DFT results

reaction CH* → C* + H* on Sc/Si-terminated ScSi(010) (axes c < a < b) by rev-vdW-DF2 → C-H bond length in the transition state (breaking bond) 1.84 Å, imaginary frequency of the transition state (magnitude, rigid slab) 817 cm-1, total net Bader charge of the adsorbed species in the TS geometry -2.27 e, ZPE correction to E<sub>a</sub>,fwd -0.12 eV
adsorbed CH<sub>3</sub>CHCH<sub>2</sub>N(CH<sub>3</sub>)CH<sub>3</sub> → adsorbed CH<sub>3</sub>CHCHN(CH<sub>3</sub>)CH<sub>3</sub> + adsorbed H on θ-CuAl<sub>2</sub>(101) with Al/Cu termination by rev-vdW-DF2 → C-H bond length in the transition state (breaking bond) 1.66 Å, imaginary frequency of the transition state (magnitude, rigid slab) 659 cm-1, total net Bader charge of the adsorbed species in the TS geometry -0.62 e, ZPE correction to E<sub>a</sub>,fwd -0.21 eV
HCOOH* → COOH* + H* on Rh(111) with 1.3 hfac ligands per nm² preadsorbed, 1.57 nm² cell, hfac: hexafluoroacetylacetonate by rev-vdW-DF2 → C-H bond length in the transition state (breaking bond) 1.21 Å, imaginary frequency of the transition state (magnitude, rigid slab) 128 cm-1, total net Bader charge of the adsorbed species in the TS geometry -0.11 e, ZPE correction to E<sub>a</sub>,fwd -0.08 eV
reaction (MeCp)* → cyclo[C(CH2)CHCHCHCH]* + H* on Al-terminated D023-ZrAl3(110) by rev-vdW-DF2 → C-H bond length in the transition state (breaking bond) 1.76 Å, imaginary frequency of the transition state (magnitude, rigid slab) 1024 cm-1, total net Bader charge of the adsorbed species in the TS geometry -1.54 e, ZPE correction to E<sub>a</sub>,fwd -0.21 eV